Simulation summary

InGaZnO4 in the amorphous state, O atom (bonded to 1 In, 2 Ga and 1 Zn; 3.64 Å from the defect) at interstitial H (charge -1; as a hydroxyl; nearest metals Ga at 2.5 Å, In at 2.7 Å, In at 2.9 Å, In at 2.9 Å and Zn at 3.0 Å) | LAK on r²SCAN geometries (remark: such values missed their lab check; a learned potential made the glass; it may ionize in a larger cell; metals trap two of the electrons, and in HSE06 such forms are almost never as stable as charge +1; includes a lasting rearrangement of the glass) | ¹⁷O quadrupolar coupling constant C_Q: 3.44 MHz